Formula  Space group  System  Functional  Energy above rivals once emptied of Na [meV per atom]
monoclinic Na2CoTiO4  P2/c  element: Na  r2SCAN  187